{"formula": "lonsdaleite Ge", "case": "-1% uniaxial strain along [1-100]", "xc": "r²SCAN", "strain energy [meV atom⁻¹]": 1.039, "applied uniaxial stress (σ > 0 for tension) [GPa]": -1.463}
{"formula": "Cu2HgSe4Si", "sg": "I-42m", "case": "-4.5% biaxial strain in the (001) plane", "xc": "OFR2", "strain energy [meV atom⁻¹]": 21.60, "mean in-plane stress (negative in compression) [GPa]": -3.595}
{"formula": "GeSiO4", "sg": "Cmmm", "case": "+4.5% shear strain between [001] and [100]", "xc": "PBEsol", "strain energy [meV atom⁻¹]": 11.55, "shearing stress (τ) [GPa]": 9.534}
{"formula": "Ca3GeO", "sg": "Imma", "case": "+2.25% biaxial strain in the (001) plane, other dimensions held", "xc": "r²SCAN", "strain energy [meV atom⁻¹]": 9.959, "mean in-plane stress (negative in compression) [GPa]": 3.217}
{"formula": "Al3InP4", "sg": "P3m1", "case": "+4.5% shear strain between [0001] and [1-100]", "xc": "PET-MAD-S 1.6 (machine-learned potential)", "strain energy [meV atom⁻¹]": 4.889, "shearing stress (τ) [GPa]": 1.581}
{"formula": "Cd2Hg2S5Zn", "sg": "I-4m2", "case": "-1% biaxial strain in the (001) plane", "xc": "PET-OMat-S (machine-learned potential)", "strain energy [meV atom⁻¹]": 0.789, "mean in-plane stress (negative in compression) [GPa]": -0.509}
{"formula": "Mg2P2Sr", "sg": "P-3m1", "case": "+2.4% uniaxial strain along [0001]", "xc": "r²SCAN", "strain energy [meV atom⁻¹]": 4.000, "applied uniaxial stress (σ > 0 for tension) [GPa]": 2.345}
{"formula": "HgSe2Te2Zn3", "sg": "R3m", "case": "+1% uniaxial strain along [1-100]", "xc": "r²SCAN", "strain energy [meV atom⁻¹]": 0.492, "applied uniaxial stress (σ > 0 for tension) [GPa]": 0.578}
{"formula": "AlN", "sg": "R3m", "case": "-1.6% uniaxial strain along [0001]", "xc": "r²SCAN", "strain energy [meV atom⁻¹]": 3.626, "applied uniaxial stress (σ > 0 for tension) [GPa]": -6.686}
{"formula": "S3Se5Sn3Ti", "sg": "P3m1", "case": "+0.8% uniaxial strain along [1-100]", "xc": "rVV10", "strain energy [meV atom⁻¹]": 0.124, "applied uniaxial stress (σ > 0 for tension) [GPa]": 0.662}
{"formula": "CuP3Si2", "sg": "Imm2", "case": "-1% biaxial strain in the (100) plane", "xc": "PET-OMAD-S (machine-learned potential)", "strain energy [meV atom⁻¹]": 1.851, "mean in-plane stress (negative in compression) [GPa]": -1.703}
{"formula": "wurtz-stannite Cu2MgS4Si", "case": "+1.5% biaxial strain in the (001) plane", "xc": "LDA", "strain energy [meV atom⁻¹]": 3.748, "mean in-plane stress (negative in compression) [GPa]": 2.253}
{"formula": "AlB3N4", "sg": "P-4m2", "case": "+1.5% uniaxial strain along [110]", "xc": "PET-OMat-S (machine-learned potential)", "strain energy [meV atom⁻¹]": 2.218, "applied uniaxial stress (σ > 0 for tension) [GPa]": 7.053}
{"formula": "tetragonal BaO2", "sg": "I4/mmm", "case": "+1.5% shear strain between [001] and [110]", "xc": "MACE-MPA-0 (machine-learned potential)", "strain energy [meV atom⁻¹]": 0.392, "shearing stress (τ) [GPa]": 0.480}
{"formula": "4H-SZn", "sg": "P63mc", "case": "-0.5% uniaxial strain along [0001]", "xc": "vdW-DF", "strain energy [meV atom⁻¹]": 0.235, "applied uniaxial stress (σ > 0 for tension) [GPa]": -0.692}
{"formula": "MgSe2Zn", "sg": "P3m1", "case": "-3% uniaxial strain along [0001], other dimensions held", "xc": "MACE-MPA-0 (machine-learned potential)", "strain energy [meV atom⁻¹]": 6.222, "applied uniaxial stress (σ > 0 for tension) [GPa]": -2.594}